First-principles data

[r2SCAN] triclinic BaMg₂(BO₃)₂ (P1̄, #2): elastic constant (C11) = 133 GPa, elastic constant (C12) = 64.0 GPa, elastic constant (C13) = 69.8 GPa, elastic constant (C22) = 160 GPa, elastic constant (C23) = 61.5 GPa, elastic constant (C33) = 71.3 GPa
[r2SCAN] monoclinic Ba₂V₂Te₂O₁₁ (P2₁/m, #11): elastic constant (C44) = 26.5 GPa, elastic constant (C55) = 20.6 GPa, elastic constant (C66) = 16.0 GPa, elastic constant (C15) = -6.0 GPa, elastic constant (C25) = 7.8 GPa, elastic constant (C35) = 5.8 GPa
[r2SCAN+U] monoclinic MgCo₄O₈ (C2/m, #12): elastic constant (C46) = -3.1 GPa
[r2SCAN+rVV10] BaIn2Te2Se2 (Cccm): elastic constant (C44) = 11.0 GPa, elastic constant (C55) = 16.1 GPa, elastic constant (C66) = 17.0 GPa